* clean Al(111), ordered monolayer of the alkyne C6H10 (R-C≡CH → RCC* + ½ H2, R = butyl), 3.63 molecules per nm², 1 per cell: optB88-vdW on rev-vdW-DF2 geometries (remark: not checked against measurements; noisy by about 0.05 eV) work function of the surface without the monolayer 4.22 eV
* clean Ir(111), ordered monolayer of the thiol C6H6S (R-SH → RS* + ½ H2, R = phenyl), 5.24 molecules per nm², 2 per cell: optB88-vdW on rev-vdW-DF2 geometries (remark: not checked against measurements; noisy by about 0.05 eV) work function of the surface without the monolayer 5.78 eV
* clean Cu(110), ordered monolayer of the phosphonic acid C12H27O3P (R-PO(OH)2 → RPO3H* + ½ H2, R = dodecyl), 3.72 molecules per nm², 1 per cell: optB88-vdW on rev-vdW-DF2 geometries (remark: not checked against measurements; noisy by about 0.05 eV) work function of the surface without the monolayer 4.77 eV